Calculated properties

[r²SCAN+rVV10] amorphous Al2O3 film surface with an areal OH density of 7.2/nm², reaction OH* + HCOOH → O2CH* + H2O, surface cell area 1.11 nm² (remark: one patch of a glass that a learned potential made; the slab has a lower form): H–O separation at the saddle point for the bond that forms = 0.98 Å, Al–O separation at the saddle point for the bond that forms = 2.47 Å, dTS(O–H) of the bond cleaved in the reaction = 1.85 Å, dTS(Al–O) of the bond cleaved in the reaction = 1.91 Å, lower limit of the transition-state imaginary frequency = 128 cm^-1
[r²SCAN+rVV10] amorphous SiO2 film surface with an areal OH density of 4.1/nm², reaction Hthd → thd* + H* (by O-H scission, opening one of the surface's Si-O bonds; Hthd = 2,2,6,6-tetramethyl-3,5-heptanedione (enol)), surface cell area 1.45 nm² (remark: one patch of a glass that a learned potential made; the slab has a lower form): H–O separation at the saddle point for the bond that forms = 1.01 Å, O–Si separation at the saddle point for the bond that forms = 1.66 Å, dTS(O–H) of the bond cleaved in the reaction = 1.50 Å, dTS(O–Si) of the bond cleaved in the reaction = 2.39 Å, lower limit of the transition-state imaginary frequency = 78 cm^-1
[r²SCAN+rVV10] clean Ru(0001) surface, reaction C2H5O* + H2O → EtOH + OH* at a full inhibitor layer of ethanol (bound by EtOH → C2H5O* + ½ H2; 5.7 per nm²), surface cell area 1.57 nm²: H–O separation at the saddle point for the bond that forms = 1.28 Å, dTS(O–H) of the bond cleaved in the reaction = 1.14 Å, dTS(O–Ru) of the bond cleaved in the reaction = 2.10 Å, lower limit of the transition-state imaginary frequency = 94 cm^-1, ZPE contribution to the energy of the transition state measured from the separated reactants = 0.03 eV
[r²SCAN+rVV10] amorphous HfO2 film surface with an areal OH density of 6.7/nm², reaction O-H* + Hf(OtBu)4 → O-Hf(OtBu)3* + tBuOH (Hf(OtBu)4 = tetrakis(tert-butoxo)hafnium), surface cell area 2.39 nm² (remark: one patch of a glass that a learned potential made): H–O separation at the saddle point for the bond that forms = 1.22 Å, Hf–O separation at the saddle point for the bond that forms = 2.18 Å, dTS(O–H) of the bond cleaved in the reaction = 1.21 Å, dTS(Hf–O) of the bond cleaved in the reaction = 2.81 Å, lower limit of the transition-state imaginary frequency = 642 cm^-1, ZPE contribution to the energy of the transition state measured from the separated reactants = 0.06 eV
[r²SCAN+rVV10] bare Cu(111), reaction C2H3O2* + H2O → AcOH + OH* at a full inhibitor layer of acetic acid (bound by AcOH → C2H3O2* + ½ H2; 6.7 per nm²), 1.48 nm² cell: H–O separation at the saddle point for the bond that forms = 1.46 Å, dTS(O–H) of the bond cleaved in the reaction = 1.02 Å, smallest of the 3 scissile oxygen–copper bond distances at the transition state = 1.96 Å, longest oxygen–copper distance in the transition state among the 3 such bonds broken in the reaction = 3.38 Å, lower limit of the transition-state imaginary frequency = 81 cm^-1, ZPE contribution to the energy of the transition state measured from the separated reactants = 0.07 eV
[r²SCAN+rVV10] clean Mo(110) surface, reaction C5H7O2* + H2O → Hacac + OH* at a full inhibitor layer of acetylacetone (enol) (bound by Hacac → C5H7O2* + ½ H2; 3.3 per nm²), surface cell area 1.54 nm² (remark: the reference surface relaxed to a lower form): H–O separation at the saddle point for the bond that forms = 1.33 Å, dTS(O–H) of the bond cleaved in the reaction = 1.09 Å, lower limit of the transition-state imaginary frequency = 256 cm^-1
[r²SCAN+rVV10] Cu2O(100) with 5.6 bridging OH per nm² (a model of copper's native oxide), reaction Ru(tmm)(CO)3 → C7H5O3Ru* + H* (by C-H scission; Ru(tmm)(CO)3 = tricarbonyl(trimethylenemethane)ruthenium), 1.43 nm² cell: H–O separation at the saddle point for the bond that forms = 1.29 Å, C–Cu separation at the saddle point for the bond that forms = 1.95 Å, dTS(C–H) of the bond cleaved in the reaction = 1.36 Å, lower limit of the transition-state imaginary frequency = 1046 cm^-1
[r²SCAN+rVV10] disordered RuO2 on Ru(0001) with an OH density of 3.8 nm⁻² (ruthenium native-oxide model), reaction AcOH → OAc* + H* (by O-H scission; AcOH = acetic acid), surface cell area 1.57 nm² (remark: one patch of a glass that a learned potential made; the saddle may be that of another motion): H–O separation at the saddle point for the bond that forms = 2.18 Å, dTS(O–H) of the bond cleaved in the reaction = 0.98 Å, lower limit of the transition-state imaginary frequency = 90 cm^-1
[r²SCAN+rVV10] (0001) surface of β-Si3N4 with 6.0 OH and 6.0 NH groups per square nanometre, reaction C4H12NOSi* + H* → C4H13NOSi at a full inhibitor layer of bis(dimethylamino)dimethylsilane (bound by SiMe2(NMe2)2 + H* → SiC4H12N* + C2H7N; 2.0 per nm²), surface cell area 1.50 nm² (remark: the slab has a lower form): H–O separation at the saddle point for the bond that forms = 1.96 Å, N–Si separation at the saddle point for the bond that forms = 3.34 Å, dTS(N–H) of the bond cleaved in the reaction = 1.02 Å, dTS(O–Si) of the bond cleaved in the reaction = 2.53 Å, lower limit of the transition-state imaginary frequency = 161 cm^-1, ZPVE contribution to the activation energy = 0.00 eV
[r²SCAN+rVV10] monoclinic ZrO2(-111), hydroxylated (4.5 bridging OH per nm²), reaction C4H9O2* + H* → C4H10O2 at a full inhibitor layer of butanal (bound by butanal + H* → C4H9O*; 3.0 per nm²), surface cell area 1.33 nm² (remark: the reference surface relaxed to a lower form): H–O separation at the saddle point for the bond that forms = 1.18 Å, dTS(O–H) of the bond cleaved in the reaction = 1.36 Å, shorter of the two scissile oxygen–zirconium bond distances at the transition state = 2.43 Å, longer of the two scissile O–Zr bond lengths in the TS geometry = 2.46 Å, lower limit of the transition-state imaginary frequency = 1019 cm^-1, ZPVE contribution to the activation energy = -0.09 eV
[r²SCAN+rVV10] (111)-oriented TiN terminated by a full monolayer of NH instead of the next plane of nitrogen, reaction N-H* + RuO4 → N* and (RuO4·H)*, surface cell area 0.93 nm²: H–O separation at the saddle point for the bond that forms = 1.27 Å, dTS(N–H) of the bond cleaved in the reaction = 1.23 Å, lower limit of the transition-state imaginary frequency = 1199 cm^-1
[r²SCAN+rVV10] a-WO3 surface (4.1 OH nm⁻²) representing the native oxide of tungsten, reaction OH* + EtOH → OEt* + H2O (EtOH = ethanol), surface cell area 1.46 nm² (remark: one patch of a glass that a learned potential made): H–O separation at the saddle point for the bond that forms = 1.20 Å, W–O separation at the saddle point for the bond that forms = 2.09 Å, dTS(O–H) of the bond cleaved in the reaction = 1.18 Å, dTS(W–O) of the bond cleaved in the reaction = 2.09 Å, lower limit of the transition-state imaginary frequency = 808 cm^-1, ZPE contribution to the energy of the transition state measured from the separated reactants = -0.02 eV
[r²SCAN+rVV10] amorphous Ta2O5 film surface with an areal OH density of 4.7/nm², reaction Hacac → acac* + H* (by O-H scission; Hacac = acetylacetone (enol)), surface cell area 1.27 nm² (remark: one patch of a glass that a learned potential made; the slab has a lower form): H–O separation at the saddle point for the bond that forms = 1.20 Å, O–Ta separation at the saddle point for the bond that forms = 2.02 Å, dTS(O–H) of the bond cleaved in the reaction = 1.21 Å, lower limit of the transition-state imaginary frequency = 391 cm^-1
[r²SCAN+rVV10] hydroxylated anatase TiO2(001) surface with a terminal OH density of 4.7 nm⁻², reaction O-H* + O-Ti(OiPr)3* → (O)2Ti(OiPr)2* + iPrOH (later ligand exchange; following O-H* + Ti(OiPr)4 → O-Ti(OiPr)3* + iPrOH; the grafted Ti is bonded to one O and one OH of the surface), 1.28 nm² supercell: R(H-O) in the transition-state geometry, new bond = 1.22 Å, TS bond length of the O–H bond that is cleaved = 1.18 Å, TS bond length of the Ti–O bond that is cleaved = 1.97 Å, lower bound on the TS imaginary frequency = 432 cm^-1
[r²SCAN+rVV10] amorphous MoO3 with 4.1 OH/nm² (model of the native oxide on Mo), reaction EtOH → OEt* + H* (by O-H scission; EtOH = ethanol), surface cell area 1.46 nm² (remark: one patch of a glass that a learned potential made): H–O separation at the saddle point for the bond that forms = 1.27 Å, O–Mo separation at the saddle point for the bond that forms = 2.03 Å, dTS(O–H) of the bond cleaved in the reaction = 1.15 Å, lower limit of the transition-state imaginary frequency = 1100 cm^-1
[r²SCAN+rVV10] germanium (100)-(2×1) surface passivated with one OH and one H per dimer, OH groups in a line on one side of the dimer row, reaction O-H* + Ti(OiPr)4 → O-Ti(OiPr)3* + iPrOH (first ligand exchange), 1.28 nm² supercell (remark: crowded by its periodic images): R(H-O) in the transition-state geometry, new bond = 1.19 Å, R(Ti-O) in the transition-state geometry, new bond = 2.11 Å, TS bond length of the O–H bond that is cleaved = 1.22 Å, TS bond length of the Ti–O bond that is cleaved = 2.02 Å, lower bound on the TS imaginary frequency = 931 cm^-1